Computed values

Formula	Symmetry	Case	Functional	Valence band maximum below the vacuum level [eV]	experiment
tetragonal Be2CaN2	I4/mcm	(001)-oriented surface	r²SCAN	2.01	-
monoclinic As2In2ORb2	C2/m	(001)-oriented surface	r2SCAN+rVV10	3.56	-
HgCdSeS	Cc	(010) surface	r²SCAN	5.86	-
rock-salt barium monotelluride	Fm-3m	(100)-oriented surface	r²SCAN	4.51	BaTe (cubic, Fm-3m): ionisation energy = 4.8 eV (298 K, photoelectric threshold)
SbF3	Ama2	(100) surface	r2SCAN+rVV10	8.23	-
monoclinic ScPO4·2H2O	P2_1/c	(001)-oriented surface	r2SCAN+rVV10	7.30	-
orthorhombic Ni3O4	Cmmm	(201)-oriented surface	r2SCAN+U	5.87	-
CdO	Fm-3m	(100) surface	r²SCAN	4.98	-
Pb2Ti4O9F2	C2/m	(001) surface	r2SCAN+rVV10	7.18	-
tetragonal Ga2GeMgN4	I-42m	(102)-oriented surface	r²SCAN	5.26	-
pyrophanite (manganese(II) titanate)	R-3	(0001)-oriented surface	r2SCAN+U	4.62	-
monoclinic aluminium oxide	Cc	(010)-oriented surface	r²SCAN	7.94	-
monoclinic AgLiO2	P2_1/c	(100)-oriented surface	r²SCAN	4.45	-
triclinic copper(II) metavanadate	P-1	(101)-oriented surface	r²SCAN	7.41	-
orthorhombic AlIS	Pca2_1	(010)-oriented surface	r²SCAN	6.69	-
K2BaTa2O7	I4/mmm	(001) surface	r²SCAN	4.24	-
monoclinic Br2C12F8N2	P2_1/c	(100)-oriented surface	r2SCAN+D4	5.90	-
cubic As4Si3	P-43m	(100)-oriented surface	r²SCAN	5.14	-
trigonal Br2Ca2Se	P-3m1	(0001)-oriented surface	r²SCAN	7.01	-
cubic IrSbTe	P2_13	(100)-oriented surface	r²SCAN	4.98	-
orthorhombic CaS4Sr3	Cmmm	(201)-oriented surface	r2SCAN+rVV10	4.82	-
tetragonal In2MgN4Sn	I-42m	(102)-oriented surface	r²SCAN	5.02	-
orthorhombic Cu2SSe2Sn	Cmc2_1	(100)-oriented surface	r²SCAN	4.87	-
triclinic Au2BrCl3	P-1	(011)-oriented surface	r2SCAN+rVV10	6.51	-
wurtzite AlN	P63mc	(10-10) surface	r2SCAN+rVV10	5.83	AlN (P63mc): ionisation energy = 9.5 eV (air-exposed epitaxial film, unchanged after sputter and anneal, synchrotron ARUPS)
rhombohedral O6RhSc3	R-3	(21-34)-oriented surface	r²SCAN	4.45	-
rhombohedral Al2B2BaO7	R32	(0001)-oriented surface	r²SCAN	3.96	-
orthorhombic Na2O7Si2Zn2	C222_1	(001)-oriented surface	r²SCAN	5.64	-
tetragonal Cl2HRb	I4/mcm	(112)-oriented surface	r²SCAN	6.84	-
cubic Ca6NbO8	Fm-3m	(111)-oriented surface	r²SCAN	3.03	-
SrNi4O8	R-3m	(0001) surface	r2SCAN+U	2.63	-
monoclinic O2RbSb	C2/c	(010)-oriented surface	r²SCAN	3.74	-